Simulation summary

| Formula | Method | Remark | 0 K thermochemical limit for the reaction [eV] |
|---|---|---|---|
| gas-phase dissociative ionization e⁻ + Si(nPr)Cl → SiCl⁺ + nPr + 2 e⁻ | B2GP-PLYP-D3(BJ)//ωB97X-D3(BJ) | not checked against measurements | 10.18 |